Computed values

compound  symmetry  system  functional  remark  result
(001) Rh8Co surface  I4/mmm  5.6 Å thin film  PBEsol  not the ground state  E_surf 2.77 J/m2
(100) TaV5C4 surface  C2/m  18.4 Å thin film  HSE06  -  work function φ 4.42 eV